Computed values

W3TaSi2C6 (P3m1, No. 156) / r2SCAN meta-GGA / minimum optical phonon frequency ω_min at the Γ point (imaginary modes negative): 35.86 1/cm
MgCuInSn (P3m1, No. 156) / PET-MAD-S 1.6 (machine-learned potential) / average volume per atom: 22 A^3/atom